Calculated properties

## Ag$_4$Pt$_5$ [I4/mmm]
r2SCAN meta-GGA results
unscreened plasma energy of free electrons: 5.18 eV
least unscreened plasma energy over polarisations: 4.84 eV
lowest plasmon: 22.98 eV
plasmonic quality −ε1/ε2 at 633 nm: 0.79
sunlight absorbed by an opaque piece: 28 %
daylight through a 10 nm film: 27 %

## CuFe$_3$O$_{12}$Sr$_4$ [Im$\bar{3}$m]
r²SCAN+U results
colour CIELAB (L*): 54
colour CIELAB (a*): 3
colour CIELAB (b*): -18
colour CIELAB (C*): 18

## C$_2$H$_5$Li$_2$NO$_6$S [Pna2$_1$]
r²SCAN+rVV10 results
shear modulus: 16.3 GPa
Young's modulus: 42.5 GPa
Poisson ratio: 0.31
density: 2.03 g/cm³
hydrostatic bulk modulus: 36.5 GPa
universal anisotropy index: 0.37

## As$_8$Ca$_5$ [C2/m]
r²SCAN+rVV10 shifted to the HSE06 gap results
refractive index at long wavelengths: 3.22
electronic permittivity: 10.4
refractive index at 589 nm: 4.43
birefringence at long wavelengths: 0.208
birefringence at 589 nm: 0.591
onset of direct absorption at 1 per μm: 1.67 eV

## Ga$_5$O$_{14}$TiY$_3$ [P321]
HSE06 hybrid DFT results
theoretical least direct gap: 4.96 eV
theoretical band gap with spin-orbit coupling: 4.96 eV

## Ti3Rh4Ga [Pmma]
r2SCAN meta-GGA results
electrons per atom (filled shells, Ga 4p): 2.5
band centre from the Fermi level (filled shells, Ga 4p): -3.92 eV

## C20H20N4O6S2 [P-1]
r²SCAN+rVV10 results
volume: 9 Å³/atom

## NbFe4Sn [F-43m]
r2SCAN meta-GGA results
colour CIELAB (L*): 80
colour CIELAB (a*): 1
colour CIELAB (b*): 3
colour CIELAB (C*): 3